a-SiO2 (4.1 OH/nm²), reaction AcOH → OAc* + H* (by O-H scission, opening one of the surface's Si-O bonds; AcOH = acetic acid), slab cell with a surface area of 1.45 nm² / r2SCAN+rVV10 (remark: one patch of a glass that a learned potential made; the slab has a lower form) / H–O separation at the saddle point for the bond that forms 1.02 Å / O–Si separation at the saddle point for the bond that forms 2.31 Å / d_TS(O–H) of the bond cleaved in the reaction 1.55 Å / d_TS(O–Si) of the bond cleaved in the reaction 1.78 Å / lower bound on the magnitude of the imaginary vibrational frequency at the transition state 157 cm^-1